First-principles data

Calculations on iron at the nickel position (FeNi) in NiAl (nickel monoaluminide) (space group R-3m) (under +1.6% of biaxial strain in the (0001) plane ({111} on the underlying cubic axes), 1 in 16) with PBEsol yield a N(E) within ~0.4 eV of E_F of 0.535 states/eV per atom, a DOS spin polarization near E_F of -8.95 %, a net spin magnetization integrated over the cell of 1.85 Bohr magnetons and a maximum spin magnetic moment on a single atom of 1.861 Bohr magnetons.